Simulation summary

Ir(111)-(2×2) with 0.25 ML of O in fcc sites, surface Ir atom (bonded to H, O and 9 Ir; 1.2 Å below the adsorbate-free surface's top heavy atom; one of 2 alike) beside reacted SiH2(NMe2)2 (split into C4H12N2Si (on Ir and O), H (on O) and H (on Ir)), θ = 0.98 nm⁻²
functional: RPBE ΔSCF on r2SCAN+rVV10 geometries
remark: its lab check passed, but had no case like this; other products may be lower
core-level Ir 4f7/2 binding energy (from the Fermi level, calibrated to one measured line): 60.67 eV
core-level Ir 4f7/2 binding-energy shift (relative to the substrate's own line): -0.14 eV